the reaction CCCHCHCCO* → CCHCHCC* + CO* on Mo(111) | harmonic transition-state theory on RPBE//rev-vdW-DF2 (remark: the saddle has no imaginary mode on a rigid slab) | decadic logarithm of the forward rate coefficient in s⁻¹ at 200 °C 6.7 | decadic logarithm of the forward rate coefficient in s⁻¹ at 300 °C 7.9 | decadic logarithm of the forward rate coefficient in s⁻¹ at 400 °C 8.7
the reaction RuO(PhEt)* → Ru(PhEt)* + O* on Ru(10-15), PhEt: ethylbenzene | harmonic transition-state theory on optB88-vdW//rev-vdW-DF2 (remark: the same calculation in rev-vdW-DF2 missed its lab check on barriers; the barrier may be too low, as DFT didn't follow the whole path) | decadic logarithm of the forward rate coefficient in s⁻¹ at 200 °C 10.0 | decadic logarithm of the forward rate coefficient in s⁻¹ at 300 °C 10.5 | decadic logarithm of the forward rate coefficient in s⁻¹ at 400 °C 10.9 | log10 of the backward rate constant in site⁻¹ s⁻¹ at 300 °C and unit coverages 5.8
reaction Rh(EtCp)(cod)* + O* → Rh(cyclo[CCH2CH2CHCHCH2CH2CH])(EtCp)* + OH* on Rh(211), cod: 1,5-cyclooctadiene | harmonic transition-state theory on rev-vdW-DF2 (remark: this method missed its lab check on barriers; the barrier may be far too high, as the path may not begin at the reactant's lowest pose) | base-10 logarithm of the per-site forward rate constant in s⁻¹ at 200 °C and unit coverages 4.8 | base-10 logarithm of the per-site forward rate constant in s⁻¹ at 300 °C and unit coverages 6.1 | base-10 logarithm of the per-site forward rate constant in s⁻¹ at 400 °C and unit coverages 7.0 | log10 of the backward rate constant in site⁻¹ s⁻¹ at 300 °C and unit coverages 0.8